Simulation summary

Calculations on the gas-phase reaction Pt(CO)3(PMe3) → Pt(CO)3 + PMe3 with PBE0-D3(BJ) yield an initial-state Pt-P bond length for the ligand that is lost of 2.344 angstrom, a total WMBO to the leaving ligand of 0.36, a relaxed force constant of the dissociating bond of 141 N/m, a q_Bader(leaving ligand) in the reactant of 0.36 e and a vertical bond dissociation energy, electronic energy only of 188 kJ mol⁻¹.